DFT results

ReMoS2Te2 (space group No. 8), +3.6% shear deformation between [001] and [010] by r2SCAN meta-GGA → calculated band gap 0.00 eV
AlLaSe2 (space group No. 8) by r²SCAN0 → calculated band gap 1.65 eV
C10H16N2O8Pd (space group P1) by r²SCANh → calculated band gap 3.82 eV
VSc3N4 (space group No. 13) by PBEsol+DMFT → calculated band gap 0.00 eV
Al3Cu2Pd (space group No. 123), ε_biax = -1.6% in the (001) plane by HSE06 hybrid DFT → calculated band gap 0.00 eV
Zn3Pb2MgTe6 (space group No. 156) by GW (G₀W₀@r²SCAN) → calculated band gap 1.37 eV
BaSrZr2O6 (space group Amm2), +2% biaxial strain in the (100) plane, other dimensions held by HSE06@PBE → calculated band gap 5.16 eV
HfCa3Sr3O8 (space group No. 12), -1% [001] uniaxial strain by mBJ → calculated band gap 5.46 eV
MoSnPtS6 (space group No. 156) by HSE06 hybrid DFT → calculated band gap 0.00 eV
Sn5AgCo4 (space group No. 123) by HSE06 hybrid DFT → calculated band gap 0.00 eV
Cr2TaAl5Ti (space group No. 8) by AM05 → calculated band gap 0.00 eV
ZnPbO2 (space group No. 99) by HSE06 hybrid DFT → calculated band gap 1.74 eV
ilmenite SnCdO3 (space group No. 148), -1.2% [1-100] uniaxial strain by GW (G₀W₀@HSE06) → calculated band gap 3.13 eV; vs measured: unstrained SnCdO3 (ilmenite, R-3): band gap = 3.07 eV
VMnCoS4 (space group No. 8), two-up, one-down spin sequence by HSE06 hybrid DFT → calculated band gap 0.00 eV
Pt2Pd3 (space group I4/mmm) by r2SCAN meta-GGA → calculated band gap 0.00 eV
CoSi2 (space group No. 191) by r2SCAN meta-GGA → calculated band gap 0.00 eV